amorphous InGaZnO4 of low density (4.75 g/cm³), O atom (bonded to 1 In, 2 Ga and 1 Zn; to 1 In and 2 Ga without the defect; 2.77 Å from the defect) at an O vacancy holding two H (charge +2; as one H on metal and a hydroxyl; the missing O was bonded to 2 In, 1 Ga and 1 Zn; nearest metals Zn at 2.0 Å, Ga at 2.1 Å, In at 2.6 Å, In at 2.7 Å and Ga at 3.3 Å) by DFT (r2SCAN) (remark: not checked against measurements; a learned potential made the glass; without the cell's charged background, about 0.2 eV higher per unit of positive charge; with the core hole its sign may differ) → O 1s binding energy shift without final-state effects, relative to the O average in the defect-free film 0.40 eV, ΔEB(O 1s, initial state) with respect to the same site in the defect-free cell 0.34 eV